[DFT-HSE06] Ru2Pt3 [R-3m], (10-11) surface, 7.0 Å film: electronic DOS in a window of about ±0.2 eV centered on the Fermi energy = 0.793 states/eV per atom
[DFT-HSE06] cobalt aluminum silicide (Co2AlSi) [Fm-3m], (110)-oriented surface, film 7.9 angstroms in thickness: electronic DOS in a window of about ±0.2 eV centered on the Fermi energy = 0.319 states/eV per atom, spin polarisation in the vicinity of the Fermi level = 10.88 %, maximum local spin moment = 1.165 μB
[DFT-r2SCAN] intermetallic WCr4 [I4/m], (110)-oriented surface, film 13.7 angstroms in thickness: electronic DOS in a window of about ±0.2 eV centered on the Fermi energy = 0.683 states/eV per atom
[DFT-r2SCAN] intermetallic SrPd2Al [Pmmn], (010)-oriented surface, film 13.7 angstroms in thickness (remark: doubtful): electronic DOS in a window of about ±0.2 eV centered on the Fermi energy = 0.358 states/eV per atom
[DFT-HSE06] intermetallic Fe2Co2PtNi [P-3m1]: electronic DOS in a window of about ±0.2 eV centered on the Fermi energy = 0.274 states/eV per atom, spin polarisation in the vicinity of the Fermi level = -19.32 %, maximum local spin moment = 3.375 μB
[DFT-PBEsol] intermetallic Fe2Ga3 [P-3m1], (0001)-oriented surface, film 19.5 angstroms in thickness: electronic DOS in a window of about ±0.2 eV centered on the Fermi energy = 0.699 states/eV per atom, spin polarisation in the vicinity of the Fermi level = -52.29 %, maximum local spin moment = 2.077 μB
[DFT-r2SCAN] tin telluride (SnTe5) [P2/m], (100)-oriented surface, film 11.0 angstroms in thickness: electronic DOS in a window of about ±0.2 eV centered on the Fermi energy = 0.658 states/eV per atom
[rVV10] KOsOCl4 [C2/m]: electronic DOS in a window of about ±0.2 eV centered on the Fermi energy = 0.614 states/eV per atom, spin polarisation in the vicinity of the Fermi level = -58.53 %
[DFT-r2SCAN] intermetallic SrNbIr [P4/nmm]: electronic DOS in a window of about ±0.2 eV centered on the Fermi energy = 0.745 states/eV per atom
[DFT (LDA)] CaGe2P2 [R-3m], 2D sheet, 2-layer: electronic DOS in a window of about ±0.2 eV centered on the Fermi energy = 0.100 states/eV per atom
[DFT-PBEsol] intermetallic TiNbMoAl [P4mm], (110)-oriented surface, film 6.9 angstroms in thickness: electronic DOS in a window of about ±0.2 eV centered on the Fermi energy = 1.026 states/eV per atom
[DFT-r2SCAN] intermetallic V5Co [Cmmm]: electronic DOS in a window of about ±0.2 eV centered on the Fermi energy = 0.899 states/eV per atom